Calculated properties

Task: estimate the r2SCAN+rVV10 result for As2 Dy1 K3 S8 [C2/c, no. 15].
Answer: C11 38.2 GPa, C12 12.2 GPa, C13 17.6 GPa, C22 28.5 GPa, C23 9.1 GPa and C33 45.1 GPa

Task: estimate the r2SCAN+U result for K₂CrCl₅·H₂O [Pnma, no. 62].
Answer: C11 29.7 GPa, C12 13.3 GPa, C13 9.9 GPa, C22 30.3 GPa, C23 17.5 GPa and C33 18.5 GPa

Task: estimate the r2SCAN result for ordered Mg₀.₅Hg₀.₅SiP₂ [I-4, no. 82].
Answer: C11 125 GPa, C12 59.6 GPa, C13 65.9 GPa, C33 108 GPa, C44 56.0 GPa and C66 52.9 GPa

Q: What does r2SCAN+rVV10 give for Ba2 Pd1 Sb2 [C2/m, no. 12]?
A: The C11 is 75.3 GPa, the C12 is 26.7 GPa, the C13 is 27.6 GPa, the C22 is 73.5 GPa, the C23 is 32.7 GPa and the C33 is 71.7 GPa.